r²SCAN run on cubic OsAl (Pm-3m), substrate-free layer, 2.97 nm thick, parallel to the (110) plane, 14 atomic layers (remark: not checked against measurements) finished: excess energy with respect to bulk at 0 K = 0.150 eV/atom, (E − E_bulk)/A at 0 K (A the nominal surface area) = 2.64 J/m²
r²SCAN run on monoclinic ZrO2 (P21/c), pair made of germanium substituting for zirconium and silicon substituting for zirconium, charge 0, C1 symmetry, local vibrational mode: the 2nd highest of 2, mainly a stretch of O-Si (remark: its lab check passed, but had no case like this) finished: Δω_harm (²⁸Si→³⁰Si at defect Si) = -8.1 1/cm, harmonic wavenumber shift Δν for ¹⁸O-for-¹⁶O substitution at one oxygen atom 1.65 Å from the defect's silicon = -25.9 1/cm
r²SCAN run on In2O3 in the amorphous phase, O atom (bonded to 4 In; 2.78 Å from the defect) at an O vacancy (charge 0; the missing O was bonded to 3 In; nearest metals In at 1.8 Å, In at 2.0 Å, In at 2.6 Å, In at 3.5 Å and In at 3.8 Å) (remark: such values missed their lab check; a learned potential made the glass; the structure isn't a minimum in HSE06) finished: electric quadrupole coupling constant C_Q of the O-17 nucleus = 2.17 MHz, ηQ = 0.09
r²SCAN run on amorphous oxide with a metal composition of In:Ga:Zn = 2:1:3, Zn atom (bonded to 4 O at 1.90 to 2.10 Å), defect-free, quenched sample 4 (remark: such values missed their lab check; a learned potential made the glass) finished: QCC C_Q for Zn-67 = -26.1 MHz, ηQ = 0.42
HSE06 on r2SCAN geometries run on 3C-SiC (F-43m) with B on 1.56% of the Si sites (7.6×10²⁰ cm⁻³), periodic array of neutral dopants, at the undoped r2SCAN lattice, no spin-orbit coupling (remark: not checked against measurements) finished: energy difference between the valence band edge and the Fermi level (Ev − EF) = 0.111 eV, EC − EF = 2.274 eV
r²SCAN run on orthorhombic antipolar HfO2 (space group No. 61, Pbca) containing scandium on 12.5% and molybdenum on 6.25% of its cation sites, stress-free, one quasi-random Hf26Sc4Mo2O64 cell (remark: not checked against measurements) finished: energy relative to the polar orthorhombic Pca2_1 phase = -3.7 meV per formula unit
r2SCAN ΔSCF on HSE06 geometries run on SiO2 layer on the (111) surface of silicon, Si atom (bonded to 4 Si at 2.36 to 2.42 Å; 2.4 Å from the defect's centre; 1.5 Å into the Si from the interface) at a Si vacancy (charge 0; 0.9 Å into the Si from the interface) in a stack (remark: atoms' shifts narrowly missed their lab check; one small model of the interface; the frozen core made Si's shifts 12% too large in test molecules) finished: ΔEB(Si 2p) referenced to the mean EB inside the Si without the defect = -0.14 eV
ωB97M-V/SMD//B3LYP-D4 run on the aqueous cleavage of the Si-H bond of SiH2(SiH3)-H (a cluster model of silicon) by OH⁻ with N(CH3)4⁺, 3 further explicit waters, etchant at 1 mol/L, its parts already together, associative path (remark: this method missed its lab check) finished: gas-phase electronic contribution to ΔG‡ at 25 °C = -21.6 kJ mol⁻¹, ΔΔG‡_solv (continuum model, 25 °C) = 40.1 kJ mol⁻¹, ZPE contribution to ΔG‡ at 25 °C = -3.4 kJ mol⁻¹, thermal enthalpy correction to ΔG‡ (excluding ZPE) at 25 °C = 0.3 kJ mol⁻¹, −TΔS contribution to ΔG‡ at 25 °C = 48.7 kJ mol⁻¹
r2SCAN on r2SCAN+rVV10 geometries run on glassy SiO2 of low density, reaction Si-O + H2 → Si-H + H-O of one molecule with one Si-O bond, at one 1.62 Å bond picked as typical, with the attacked Si bonded to 4 O, and the leaving O to 2 Si at an angle of 129° to the bond (remark: barely checked against measurements; the glass is a bond-switching model; probably about 0.2 eV too low, to judge by coupled cluster on molecules) finished: transition-state energy relative to the gas-phase molecule and pristine glass = 2.63 eV, transition-state energy above the molecule's lowest state beside the bond = 2.65 eV
DD-RSH-CAM run on Zn4SeS3 (P-43m), interstitial Fe, an ordered alloy (remark: a lower state may be missing; a charge may not be stable; a further charge may be stable; this method missed its lab check) finished: minimum stable charge state = -1 e
r2SCAN on HSE06 geometries run on α-Al2O3, pair made of magnesium substituting for aluminum and magnesium substituting for aluminum, charge +1, spin 3/2, about C1 symmetry, nucleus: O with 2 Al at 1.83 to 1.97 Å and 2 Mg at 1.99 to 2.28 Å, with the most spin, mean of 2 alike (remark: the ground state is unsure) finished: ¹⁷O NQCC = -10.3 MHz, Voronoi atomic spin population ρ = 0.600 electrons
PBE0-D3(BJ)//ωB97X-D3(BJ) run on gas-phase dissociative ionization e⁻ + La(NMe2)3 → La(NMe2)2⁺ + NMe2 + 2 e⁻ (remark: not checked against measurements) finished: thermochemical threshold at 0 K = 7.87 eV
r2SCAN ΔSCF on r2SCAN+rVV10 geometries run on pristine MgO(100), Cl atom (in Cl3Si; bonded to Si; Cl-Si 2.03 Å; one of 2 alike) of the adsorbed product of the step Si2Cl6 → SiCl3* + SiCl3* (SiCl3 = trichlorosilyl), coverage 0.71 per nm² (remark: its lab check passed, but had no case like this; the product may have lower forms) finished: Cl 2p3/2 core-level binding energy (CLBE, from the surface's pre-adsorption vacuum level, aligned to one measured peak) = 204.96 eV
r2SCAN on HSE06 geometries run on baddeleyite-type HfO2, pair made of silicon substituting for hafnium and copper in an interstitial position, charge 0, spin 1/2, about C1 symmetry, nucleus: O with 1 Si at 1.64 Å and 2 Hf at 2.10 to 2.17 Å, 3.36 Å from the atom with the most spin finished: ¹⁷O NQCC = -2.61 MHz, Voronoi atomic spin population ρ = 0.038 electrons
r2SCAN on r2SCAN+rVV10 geometries run on Al3O3N glass, reaction Al-O + NH3 → Al-NH2 + H-O of one molecule with one Al-O bond, at one 1.98 Å bond picked for a low transition state, with the attacked Al bonded to 4 O and 1 N, and the leaving O to 3 Al at angles of 89° and 138° to the bond (remark: not checked against measurements; a learned potential made the glass; other bonds change too; the search is unsure in glasses with a metal) finished: pre-reactive complex energy relative to the separated reactants (free molecule and empty glass) = 0.70 eV
rev-vdW-DF2 run on bilayer of GaSe-type Ga2SSe (Se-Ga-Ga-S from the bottom) on HfS2 in AbC CbbC stacking, sites lettered from the bottom, anions in capitals, strained to a common lattice (remark: not checked against measurements) finished: Δφ (electrostatic potential in vacuum, above minus below) = -111.9 mV
r2SCAN on HSE06 geometries run on 4H-SiC, molybdenum in an interstitial position, 4H polytype, charge +1, spin 1/2, about C3v symmetry, nucleus: Si with 4 C at 1.83 to 1.88 Å, 3.99 Å from the atom with the most spin, mean of 3 alike (remark: the isotropic part lacks core polarization) finished: isotropic hyperfine constant a(²⁹Si) = 3.46 MHz, axial component b of the ²⁹Si hyperfine tensor (A∥ = a + 2b) = -0.31 MHz
r²SCAN run on amorphous In-Ga oxide (In:Ga = 1:1), In atom (bonded to 5 O; 2.80 Å from the defect) at interstitial H (charge -1; as H on metal; nearest metals In at 1.7 Å, Ga at 2.7 Å, In at 2.8 Å, Ga at 2.8 Å and Ga at 3.4 Å) (remark: not checked against measurements; a learned potential made the glass; usually not the lowest form at this charge; without the cell's charged background, about 0.2 eV higher per unit of positive charge; with the core hole its sign may differ) finished: In 1s BE shift (initial state only) vs. mean In BE of the defect-free film = 0.11 eV, ΔEB(In 1s, initial state) with respect to the same site in the defect-free cell = 0.23 eV
HSE06 run on ferroelectric LiNbO3 (R3c), interstitial K (remark: the guest may have taken a host atom's site) finished: nearest-neighbour K–O distance, charge state +1 = 2.31 Å, nearest-neighbour K–O distance, charge state 0 = 2.31 Å
r2SCAN-D4/SMD//B3LYP-D4 run on H3PO4-promoted aqueous Ge-Ge hydrolysis in germanium modeled as the Ge(OH)3-GeH3 cluster, 3 further explicit waters, etchant at 1 mol/L, associative path (remark: this method missed its lab check; in ωB97M-V/SMD it lies below a neighboring minimum, so is no barrier from that side) finished: activation free energy ΔG‡ from the isolated reactants to TS1 at 25 °C (H transfer with formation of the Ge-O bond) = 33.0 kJ mol⁻¹, Gibbs energy of the fourth transition state relative to the separated reactants (Ge-Ge breaks and H transfer, 25 °C) = 149.8 kJ/mol, ΔG‡ of TS5 measured from the separated reactants (2 H transfers, 25 °C) = 134.7 kJ mol⁻¹
HSE06 ΔSCF on r2SCAN+rVV10 geometries run on bare Si(100), with buckled dimers (p(2×2)), Ta atom (bonded to 4 N, and to Si of the surface) of intact adsorbed Ta(NtBu)(NEt2)3, coverage 0.42 per nm² (remark: its lab check passed, but had no case like this; its calibration, in a metal, may not carry over; at best metastable, as a reacted form is lower; less sure, as electrons probably drifted into a level that the hole pulls down; less sure for a transition metal in a compound) finished: Ta 4f7/2 core-level binding energy (CLBE, from the surface's pre-adsorption vacuum level, aligned to one measured peak) = 29.46 eV
binary-encounter-Bethe (BEB) theory on Hartree-Fock orbitals with an ωB97M-V threshold run on gaseous BCl(OMe), name: chloro(methoxo)boron (remark: this method missed its lab check) finished: maximum total electron-impact ionization cross section = 8.90 Å²
TASK on r2SCAN+rVV10 geometries run on a shorted capacitor of tetragonal (P4mm) PbZr0.5Ti0.5O3 (001) between Au(001) electrodes, 17 cation planes thick, ending in PbO, ordered alloy, fcc Au strained to fit the film, abrupt single-domain model (remark: not checked against measurements) finished: out-of-plane E-field in the film (negative if depolarizing) = -4.1 MV/cm
RPBE on rescaled r2SCAN geometries run on tetragonal NbAs (I41md), substrate-free layer, 0.68 nm thick, parallel to the (112) plane, 6 atomic layers, unlike faces with the top one Nb-terminated, with 3.2 N atoms/nm² adsorbed in an ordered layer on the top face (remark: functionals differ widely on its moments) finished: N(EF) per atom of the conductor = 0.807 states/(eV atom)